r2SCAN predicts that the Σ33 (441)[1-10] symmetric tilt grain boundary in rock-salt TiN has a minimum N-N internuclear distance of 2.70 Å, a smallest distance between an nitrogen atom and any titanium atom of 2.00 Å and a minimum Ti-Ti internuclear distance of 2.69 Å.

rev-vdW-DF2 predicts that Ta₅N₆ in No. 193 has a closest N–N separation of 2.670 Å, a closest N-Ta contact of 2.134 Å and a closest Ta–Ta separation of 2.918 Å.

r2SCAN gives the (11-21) twin boundary in WC-type TaN a minimum N-N internuclear distance of 2.80 Å, a smallest distance between an nitrogen atom and any tantalum atom of 2.11 Å and a minimum Ta-Ta internuclear distance of 2.73 Å.

r2SCAN gives the Σ3 (11-1)/(-1-15)[1-10] asymmetric tilt grain boundary in rock-salt ZrN (remark: a lower structure may exist) a minimum N-N internuclear distance of 3.09 Å, a smallest distance between an nitrogen atom and any zirconium atom of 2.14 Å and a minimum Zr-Zr internuclear distance of 3.10 Å.